Calculations on a Zn atom (bonded to 4 O; 2.98 Å from the defect) at an O vacancy holding one H (charge +1; as H on metal; the missing O was bonded to 1 Ga and 2 Zn; nearest metals Ga at 1.9 Å, Zn at 2.1 Å, Zn at 2.2 Å, Zn at 3.0 Å and Ga at 3.0 Å) in InGaZnO4 in a low-density amorphous state at 5.24 g/cm³ with r2SCAN (remark: such values missed their lab check; a learned potential made the glass; includes a lasting rearrangement of the glass) yield a ⁶⁷Zn NMR quadrupolar coupling parameter C_Q of -14.2 MHz and an EFG tensor asymmetry of 0.83.